Simulation summary

At the GGA-PBEsol level, Fe_Co in Nb2Cr3Co in No. 166 (1 in 4) shows a substitutional energy of 0.0 eV.

At the r²SCAN+SOC level, Sb_P (8-fold site) in La2ScRh4P3 in No. 115 (1 in 12) shows a substitutional energy of 0.5 eV.

At the r²SCAN level, Br_At in Fr2LiYAt6 in No. 139 (1 in 18) shows a substitutional energy of -0.8 eV.

At the rMS-RPBEl level, P substituting for N (site 2 of 2) in orthorhombic MgGeN2 in Pna21 (1 in 16) shows a substitutional energy of 1.7 eV.

At the LDA level, Ca substituting for Mg in MgZn2S2Te in Imm2 (1 in 5) (remark: doubtful: it includes the strain energy of another functional's geometry) shows a substitutional energy of -0.7 eV.

According to PET-OMat-S (machine-learned potential), In substituting for Pd in Ca2PdNi3As4 in P-4m2 (1 in 4) has a substitutional energy of 1.3 eV.

According to LDA, Lu_W in monoclinic MgWO4 (1 in 8) (remark: doubtful: it includes the strain energy of another functional's geometry) has a substitutional energy of 4.8 eV.

At the mBEEF level, Zn_Fe in HfFeAl5 in No. 123 (1 in 4) (remark: doubtful: it includes the strain energy of another functional's geometry) shows a substitutional energy of 1.3 eV.